Simulation summary

formula & case & theory & remark & result \\
\hline
TiN(111), with a full layer of O in the places of the next N & surface Ti atom (bonded to 6 N; 3.4 Å below the surface's top heavy atom; one of 12 alike) & PBEsol ΔSCF on r²SCAN+rVV10 geometries & its lab check passed, but had no case like this; an idealized termination & core-level Ti 2p3/2 binding-energy shift (relative to the substrate's own line) -0.07 eV \\
clean C54-TiSi$_{2}$(001) slab & surface Ti atom (bonded to 8 Si, and to C of the adsorbate; 0.1 Å above the adsorbate-free surface's top heavy atom) beside intact adsorbed MgCp2, coverage 0.64 per nm² & RPBE ΔSCF on r²SCAN+rVV10 geometries & its lab check passed, but had no case like this; the thin slab distorts; the surface is metastable, as it has a lower form; partly dissociated, with a bond stretched by over 18% & core-level Ti 2p3/2 binding-energy shift (relative to the substrate's own line) 0.66 eV \\
bare anatase TiO2(101) & surface Ti atom (bonded to 6 O, and to F of the adsorbate; 1.5 Å below the adsorbate-free surface's top heavy atom) beside reacted F2 (split into 2 × F (on Ti)), coverage 0.86 per nm² & PBEsol ΔSCF on r²SCAN+rVV10 geometries & its lab check passed, but had no case like this; other products may be lower; less sure for a transition metal in a compound & core-level Ti 2p3/2 binding-energy shift (relative to the substrate's own line) 0.27 eV \\
hydroxylated α-Al2O3(0001), with 15.3 bridging OH per nm² & Ti atom (bonded to 4 Cl, and to 3 O of the surface) of intact adsorbed TiCl4, coverage 0.73 per nm² & PBEsol ΔSCF on r²SCAN+rVV10 geometries & not checked against measurements; less sure, as electrons probably drifted into a level that the hole pulls down; less sure for a transition metal in a compound & core-level Ti 2p3/2 binding-energy shift (relative to Ti bonded to 4 Cl in gaseous TiCl4) -2.93 eV \\